Simulation summary

Within r2SCAN+rVV10, a two-layer Ni2AsTe2 slab (remark: this method failed a lab check: work of separation) is found to have a work of adhesion (W_ad) of 0.378 J/m2.
Within r2SCAN with HSE06 band edges, the crystalline Ta3Ni/a-HfSiO4 interface, with 2 O/nm² at the interface (remark: a learned potential made the glass; doubtful) is found to have a p-type barrier height of 4.226 eV.
Within r2SCAN+rVV10 with HSE06 band edges, the GaSb (110) (F-43m)/ZrSiO4 (100) (I41/amd) heterojunction is found to have a VBM of GaSb relative to ZrSiO4 of 4.62 eV and a CBM of GaSb relative to ZrSiO4 of -1.25 eV.
VIr3 (110) (Pm-3m) deposited on Ca3SiO (001) (Pnma) was studied in r2SCAN+rVV10, where its shortest interfacial contact distance equals 2.33 Å and its interface dipole potential step ΔV equals 2.75 eV.
Within r2SCAN+rVV10, TaB (010) (Cmcm) deposited on AgGaSe2 (110) (I-42d) (remark: this method failed a lab check: work of separation) is found to have an ideal work of separation (W_sep) of 2.93 J/m2.
MgPd (110) (Pm-3m) deposited on AlSb (110) (F-43m) was studied in r2SCAN+rVV10 (remark: this method failed a lab check: work of separation), where its ideal work of separation (W_sep) equals 1.60 J/m2.
Within r2SCAN+rVV10 with HSE06 band edges, the ZrO2 (111) (Fm-3m)/Sn2S3 (001) (Pnma) heterojunction is found to have a VBM of ZrO2 relative to Sn2S3 of -2.84 eV and a CBM of ZrO2 relative to Sn2S3 of 0.93 eV.
Within HSE06 + spin-orbit coupling, In0.75Al0.25P/In0.4375Ga0.5625As on In0.75Al0.25P(001) is found to have a CBM of In0.4375Ga0.5625As relative to In0.75Al0.25P of -0.588 eV, a VBM of In0.75Al0.25P relative to In0.4375Ga0.5625As of -0.635 eV, a computed bandgap of In0.75Al0.25P of 1.963 eV and a computed bandgap of In0.4375Ga0.5625As of 0.739 eV.
Im-3m W(110) on P63mc InN(10-10) was studied in r2SCAN+rVV10 with HSE06 band edges (remark: this method failed a lab check: a barrier's change between two metals on one substrate), where its n-type barrier height equals -0.64 eV and its p-type barrier height equals 1.32 eV.
a film of In (101) on ZnO (11−20) was studied in r2SCAN+rVV10, where its equilibrium interfacial distance d_0 equals 2.12 Å.
TmTl (100) (Pm-3m) deposited on Ni (100) (Fm-3m) was studied in r2SCAN+rVV10, where its ideal work of separation (W_sep) equals 4.07 J/m2, its shortest interfacial contact distance equals 2.35 Å and its contact potential difference Φ(TmTl) − Φ(Ni) equals -1.59 eV.
ScAl3N4 (010) (Cm) deposited on 1L WS2 was studied in r2SCAN+rVV10 (remark: this method missed its lab check), where its out-of-plane static ε_r of the film equals 9.16.
Within r2SCAN with hybrid band edges, amorphous Sn0.8Lu0.2O1.9 on 4H-SiC (remark: a learned potential made the glass; this method failed a lab check: barrier for electrons) is found to have a CBM of Sn0.8Lu0.2O1.9 relative to 4H-SiC of -1.808 eV.
Within a dielectric-dependent hybrid + spin-orbit coupling, the Sr0.5Pb0.5Zr0.75Ti0.25O3/BaHf0.75Zr0.25O3 heterojunction on a (001) BaHf0.75Zr0.25O3 substrate is found to have a VBM of Sr0.5Pb0.5Zr0.75Ti0.25O3 relative to BaHf0.75Zr0.25O3 of 1.057 eV, a computed bandgap of Sr0.5Pb0.5Zr0.75Ti0.25O3 of 3.444 eV and a computed bandgap of BaHf0.75Zr0.25O3 of 5.509 eV.
P63/mmc Ti2AlC(0001) on P4mm PbTiO3(100) was studied in r2SCAN+rVV10 (remark: this method failed a lab check: work of separation), where its ideal work of separation (W_sep) equals 3.27 J/m2.
Sn (100) (I41/amd) deposited on ThS2 (100) (Pnma) was studied in r2SCAN+rVV10, where its shortest interfacial contact distance equals 2.71 Å and its interface dipole potential step ΔV equals -1.01 eV.
Within r2SCAN+rVV10 with HSE06 band edges, a film of Cu (111) on Li2O (111) is found to have an n-type barrier height of 5.10 eV.
Within HSE06, Be in place of Ge or Si at the interface of Si0.5Ge0.5 on Si(111) (1.95×10¹⁴ per cm²) (remark: the alloy is an ordered stand-in) is found to have a segregation energy from bulk Si of -0.65 eV, an E_seg (relative to bulk Si0.5Ge0.5) of 0.06 eV and a ΔE for impurity transfer (bulk Si → bulk Si0.5Ge0.5) of -0.71 eV.
Within r2SCAN+rVV10, LaMg3 (110) (Fm-3m) deposited on Lu2O3 (110) (Ia-3) is found to have a shortest interfacial contact distance of 1.98 Å and an interface dipole potential step ΔV of 2.04 eV.
F-43m InAs(100) on P3121 BaZnO2(01-12) was studied in r2SCAN+rVV10, where its ideal work of separation (W_sep) equals 1.16 J/m2, its shortest interfacial contact distance equals 2.10 Å and its interface dipole potential step ΔV equals 0.83 eV.
Within r²SCAN, CaSi in contact with Si (001), with Te segregation is found to have an energy per unit interface area of 0.47 J/m2.
Within r2SCAN+rVV10, Bi2Te2S (0001) (R-3m) deposited on Zn2SiO4 (21-31) (R-3) is found to have an ideal work of separation (W_sep) of 0.41 J/m2, a shortest interfacial contact distance of 2.68 Å and an interface dipole potential step ΔV of -0.99 eV.
Ti3Rh5 in contact with AlAs (110) was studied in r²SCAN, where its energy per unit interface area equals 0.80 J/m2.
Within r2SCAN+rVV10, a film of Ta (110) on HfSiO4 (100) is found to have an equilibrium interfacial distance d_0 of 1.82 Å.